Simulation summary

Formula; Symmetry; Functional; Theoretical band gap Eg [eV]
CdHg2SeTe2; I-4m2; HSE06 hybrid DFT; 0.35